Calculated properties

crystal, symmetry, case, method, remark, result
TaN, P-6m2, "free-standing 1.3 nm thick (0001) film, 9 atomic layers, both faces Ta-terminated, with 6.7 O atoms/nm² adsorbed in an ordered layer on the top face, 300 K, current along [1-100]", RPBE on rescaled r2SCAN geometries, not checked against measurements; a slightly lower magnetic state may exist; for the clean film: functionals differ widely on its moments, ballistic conductance ratio G/G_clean (same crystallographic direction) 0.896
monoclinic HfO2, P21/c, "Ir on Hf's site, charge 0, spin 1/2, about C1 symmetry", PBEsol on HSE06 geometries, -, sum of Hf atomic spin populations 0.03 electrons; sum of Ir atomic spin populations 0.66 electrons; sum of O atomic spin populations 0.32 electrons
amorphous In-Ga-Zn oxide (In:Ga:Zn = 2:1:3), -, "O atom (bonded to 2 In and 1 Ga; to 3 In and 1 Ga without the defect; 2.25 Å from the defect) at an O vacancy (charge +2; the missing O was bonded to 3 In and 1 Zn; nearest metals Zn at 2.1 Å, In at 2.2 Å, In at 2.4 Å, In at 2.6 Å and In at 3.5 Å)", HSE06 on r2SCAN geometries, such values missed their lab check; a learned potential made the glass; includes a lasting rearrangement of the glass, electric quadrupole coupling constant C_Q of the O-17 nucleus 6.27 MHz
bimolecular gas-phase exchange TiH3F + SiH4 → TiH4 + SiH3F, -, -, r2SCAN-D4//ωB97X-D3(BJ), not checked against measurements, heat of reaction ΔH at 298 K 132.7 kJ mol⁻¹
"Si-doped γ-InSe (space group R3m), 3.12% Si on the In sublattice, 5.3×10²⁰ cm⁻³", -, "bulk layered crystal, periodic neutral dopants, site beside 3 Se and 1 In (upper half of its layer, along z), undoped r2SCAN+rVV10 lattice, site symmetry 3m, no SOC", r2SCAN on r2SCAN+rVV10 geometries, "the same calculation in HSE06 missed its lab check; another form is close in energy, and other methods may prefer it", "Burstein–Moss shift of the undoped host at the same electron concentration in the rigid-band approximation 0.881 eV; Drude effective mass of the dopant-free host with as many conduction electrons, modelled with rigid bands 0.345 mₑ; ħω_p (unscreened, undoped host in the RBA, equal electron density) 1.46 eV"
"GaN(0001) partially Cl-terminated, 3 Cl to every 4 top-layer Ga", -, "one impact of a neutral 15 eV Ar atom, normal incidence, aimed 0.1 Å from the highest Ga atom, on a line passing 1.78 Å from an Cl 1.8 Å above the top and 1.85 Å from an Cl 1.8 Å above the top, slab at 0 K", r²SCAN, "not checked against measurements; one trajectory, not a mean; too near zero to tell its sign", "net energy change of the relaxed slab plus any departed species at rest, relative to the pristine slab and the free projectile -0.02 eV"
"hydroxylated monoclinic ZrO2(-111), with 4.5 bridging OH per nm²", -, "N atom (in C7H12NZr; bonded to 2 C and Zr, and to Zr of the surface) of the adsorbed product of the step O-Zr(C5H5)(NMe2)2* → O-ZrH(C5H5)(NMe2)* + MeN=CH2 (earlier: ZrCp(NMe2)3 binds at O-H and loses NMe2 as HNMe2), coverage 0.75 per nm²", HSE06 ΔSCF on r2SCAN+rVV10 geometries, not checked against measurements; the product may have lower forms, "N 1s CLS relative to gas-phase ZrCp(NMe2)3 reference (N bonded to 2 C and Zr, mean over 3 atoms) -0.16 eV"
SiO2(101) surface in the α-cristobalite phase with a silanol number of 4.9 OH/nm² (single silanols), -, "etch step (*O)SiF2(CH3) + HF(g) + NH3(g) → *OH + NH3(g) + SiF3(CH3)(g) (HF breaking the last Si-O back bond, with NH3 as the proton's relay), simulation box with 1.63 nm² in-plane area", HSE06-D3(BJ)//r2SCAN+rVV10 with a CCSD(T) cluster correction, not checked against measurements; a proton is already shared or passed in the adsorbed state, co-adsorption energy of the two reactant molecules (negative if bound) -1.51 eV
amorphous Ga-Zn-O with Ga:Zn = 2:1, -, "Ga atom (bonded to 4 O; 3.83 Å from the defect) at an O vacancy holding two H (charge +2; as one H on metal and a hydroxyl; the missing O was bonded to 2 Ga and 1 Zn; nearest metals Ga at 1.8 Å, Ga at 1.9 Å, Zn at 3.2 Å, Ga at 3.4 Å and Ga at 3.5 Å)", LAK on r2SCAN geometries, such values missed their lab check; a learned potential made the glass, NQCC C_Q for Ga-71 19.6 MHz
gaseous Rh(dmae), -, name: (2-dimethylaminoethoxo)rhodium, G0W0@ωB97X-D3(BJ)//ωB97X-D3(BJ), not checked against measurements; a ground state's spin is unsure; spin-contaminated, "negative of the energy of occupied level 1 relative to vacuum, counted from the highest, degenerate levels grouped 6.6 eV; negative of the energy of occupied level 2 relative to vacuum, counted from the highest, degenerate levels grouped 6.7 eV; negative of the energy of occupied level 3 relative to vacuum, counted from the highest, degenerate levels grouped 7.2 eV; negative of the energy of occupied level 4 relative to vacuum, counted from the highest, degenerate levels grouped 7.7 eV; negative of the energy of occupied level 5 relative to vacuum, counted from the highest, degenerate levels grouped 9.2 eV; negative of the energy of occupied level 6 relative to vacuum, counted from the highest, degenerate levels grouped 9.7 eV"
aqueous cleavage of the Si-O bond of Si(OH)F2-OH by F⁻ with NH4⁺, -, "3 more waters included explicitly, 1 mol dm⁻³ etchant with its components already associated, proceeds associatively", DLPNO-CCSD(T)/CBS//B3LYP-D4 plus ωB97M-V/SMD solvation, this method missed its lab check; the change with temperature is unreliable, "log10 k (Eyring, per bond, k in s⁻¹, 80 °C, 1 M preassociated etchant) 4.2"
amorphous In-Zn-O with In:Zn = 5:1, -, "O atom (bonded to 2 In and 1 Zn; to 3 In without the defect; 1.69 Å from the defect) at interstitial H (charge -1; as a hydroxyl; nearest metals Zn at 2.2 Å, In at 2.3 Å, In at 2.6 Å, In at 2.8 Å and In at 3.4 Å)", r²SCAN, "such values missed their lab check; a learned potential made the glass; it may ionize in a larger cell; metals trap two of the electrons, and in HSE06 such forms are almost never as stable as charge +1", electric quadrupole coupling constant C_Q of the O-17 nucleus 4.16 MHz; asymmetry η_Q of the quadrupole coupling tensor 0.47